Task: estimate the MACE-MPA-0+D3(BJ) (machine-learned potential) result for a neutral S vacancy (site 3 of 4) in Cd4ZnS4Te (space group Imm2) (30-atom cell, from the pure elements).
Answer: defect formation energy 3.08 eV

Q: What does rVV10 give for a neutral sulfur antisite on the tellurium site in Mo2SSe2Te (space group R3m) (24-atom cell, from the pure elements)?
A: The defect formation energy is -1.45 eV.

Task: estimate the MS-B86bl result for Pd2CoCuIn8 (space group I4/mmm).
Answer: formation energy per atom -0.21 eV atom⁻¹

Q: What does SCAN give for Ag4Au4Sn (space group Imm2)?
A: The average DOS within approximately ±0.4 eV of the Fermi level is 0.275 states/eV per atom.

Task: estimate the MACE-MPA-0 (machine-learned potential) result for Ca2RhZn3 (space group P63/mmc).
Answer: bulk modulus B 57 GPa

Q: What does HISS give for a film, in (11-20) orientation, of In2Ga2P3As (about 10 Å thick (on the ordered crystal's own axes), with N for the outermost As)?
A: The E_vac − E_CBM is 3.54 eV.

Task: estimate the PBEsol+DMFT result for V2GeO6(100) (space group C2/m) (6.9 Å film).
Answer: highest long-lived on-site d-electron moment in the paramagnetic (PM) phase 0.832 Bohr magnetons, largest unscreened (instantaneous) d-shell local moment 1.592 Bohr magnetons and mass enhancement m*/m 2.570

Q: What does r²SCAN give for a neutral cobalt antisite on the iron site in Ti2FeCoSb2 (space group P-4m2) (24-atom cell)?
A: The average outward breathing displacement of the defect's nearest neighbours is -0.017 Å and the maximum host-atom displacement Δr_max is 0.024 Å.

Task: estimate the HSE06 result for Rb2SnZn2Te4(010) (space group C2/m) (4.4 Å film).
Answer: nearest-neighbor distance averaged over all atoms 2.812 Å, slab thickness between the outermost nuclei 2.318 Å and shortest interatomic distance 2.523 Å

Task: estimate the PBEsol result for LaPd4In2(101) (space group I4/mmm) (13.1 Å film).
Answer: average DOS within approximately ±0.2 eV of the Fermi level 0.494 states/eV per atom

Task: estimate the HSE06+D3(BJ) result for Ta substituting for Zr in ZrBr2I2 (space group P-1) (1 in 6) (remark: doubtful).
Answer: computed maximum gap around the Fermi energy 1.478 eV

Q: What does r²SCAN give for MnP-type tungsten phosphide(110) (space group Pnma) (8.4 Å film)?
A: The nearest-neighbor distance averaged over all atoms is 2.383 Å, the slab thickness between the outermost nuclei is 8.328 Å and the shortest interatomic distance is 2.294 Å.

Task: estimate the r²SCAN result for Y3Pd2Mg (space group P4/mmm).
Answer: unit-cell parameter a 3.547 Å, c lattice constant 11.25 Å, theoretical density 5.908 g/cm^3, nearest-neighbor distance averaged over all atoms 3.064 Å and average distance from Mg to its 14 nearest neighbors 3.482 Å

Q: What does HISS give for Ru2CoAl2(001) (space group I4/mmm) (21.1 Å film) (remark: doubtful: it includes the strain energy of another functional's geometry)?
A: The surface energy per unit area is 1.31 J m⁻².

Q: What does r2SCAN+SOC give for Zr2N2Te (space group P-3m1)?
A: The average DOS within approximately ±0.4 eV of the Fermi level is 0.110 states/eV per atom.

Task: estimate the r²SCAN result for Si substituting for C in Ti2AlC MAX phase (space group P63/mmc) (1 in 8).
Answer: average DOS within approximately ±0.4 eV of the Fermi level 0.401 states/eV per atom

Q: What does PET-OMAD-S (machine-learned potential) give for RhAg2Zn3 (space group P4/mmm)?
A: The polycrystalline shear modulus in the Voigt-Reuss-Hill approximation is 41.69 GPa, the Hill-averaged Young's modulus is 112.2 GPa, the single-crystal elastic constant C11 is 164.6 GPa, the single-crystal elastic constant C12 is 100.5 GPa, the single-crystal elastic constant C13 is 109.8 GPa and the single-crystal elastic constant C33 is 130.3 GPa.

Q: What does PBEsol+DMFT give for TiAu2Cu(110) (space group P4/mmm) (4.2 Å film)?
A: The highest long-lived on-site d-electron moment in the paramagnetic (PM) phase is 0.880 Bohr magnetons, the largest unscreened (instantaneous) d-shell local moment is 1.793 Bohr magnetons and the mass enhancement m*/m is 1.934.

Task: estimate the r²SCAN result for a neutral magnesium antisite on the aluminum site in MgY3Pd2CuAl2 (space group Amm2) (36-atom cell).
Answer: average DOS within approximately ±0.4 eV of the Fermi level 0.593 states/eV per atom

Q: What does r2SCAN+D3(BJ) give for Bi2Sb2S3Te3 (space group P2/m) (remark: doubtful: the gap is so narrow that the bands may be inverted)?
A: The harmonic average of the effective mass of holes over crystal directions is 0.175 m₀.

Q: What does PBEsol give for neutral boron in an interstitial position in CaPtGa (space group P-6m2) (36-atom cell)?
A: The average DOS within approximately ±0.4 eV of the Fermi level is 0.546 states/eV per atom.

Q: What does SevenNet-0 (machine-learned potential) give for BiGaO3(100) (space group Pnma) (8.4 Å film)?
A: The surface energy per unit area is 0.59 J m⁻².

Q: What does LDA give for WCr(001) (space group Imma) (12.8 Å film)?
A: The WF is 5.09 eV.

Q: What does HSE06 give for MgY2S3(100) (space group I4/mmm) (7.6 Å film) (remark: doubtful: it includes the strain energy of another functional's geometry)?
A: The surface energy per unit area is 1.05 J m⁻².